{"formula": "ZnGa3Al intermetallic", "sg": "P-1, No. 2", "xc": "r2SCAN", "nearest neighbours (Zn–Ga) [Å]": 2.63, "nearest neighbours (Zn–Al) [Å]": 2.69}
{"formula": "copper gallium rhodium oxide (CuGaRhO4)", "sg": "P4122, No. 91", "xc": "r2SCAN", "nearest neighbours (Cu–O) [Å]": 1.98, "nearest neighbours (Ga–O) [Å]": 1.99, "nearest neighbours (Rh–O) [Å]": 2.03}
{"formula": "La2Pd3AgAl4 intermetallic", "sg": "P-4m2, No. 115", "xc": "r2SCAN", "nearest neighbours (Pd–Al) [Å]": 2.50, "nearest neighbours (Ag–Al) [Å]": 2.58, "nearest neighbours (La–Al) [Å]": 3.38}
{"formula": "Sr3Ag2In9 intermetallic", "sg": "Immm, No. 71", "xc": "r2SCAN", "nearest neighbours (In–In) [Å]": 2.90, "nearest neighbours (Ag–In) [Å]": 2.91, "nearest neighbours (Sr–Ag) [Å]": 3.43, "nearest neighbours (Sr–In) [Å]": 3.46}
{"formula": "rubidium sodium thallium antimonide (RbNaTlSb)", "sg": "R3m, No. 160", "xc": "r2SCAN+rVV10", "nearest neighbours (Na–Sb) [Å]": 3.00, "nearest neighbours (Na–Tl) [Å]": 3.34, "nearest neighbours (Rb–Tl) [Å]": 3.74}
{"formula": "yttrium magnesium antimonide (Y6Mg5Sb)", "sg": "Cmmm, No. 65", "xc": "r2SCAN", "nearest neighbours (Y–Mg) [Å]": 3.18, "nearest neighbours (Y–Sb) [Å]": 3.25}
{"formula": "La9YIn2", "sg": "P4/mmm", "xc": "r2SCAN", "nearest neighbours (La–In) [Å]": 3.59, "nearest neighbours (La–La) [Å]": 3.60, "nearest neighbours (La–Y) [Å]": 3.64}
{"formula": "Sc8Ni2Al", "sg": "C2/m", "xc": "r2SCAN", "nearest neighbours (Sc–Ni) [Å]": 2.55, "nearest neighbours (Sc–Al) [Å]": 3.04, "nearest neighbours (Sc–Sc) [Å]": 3.09}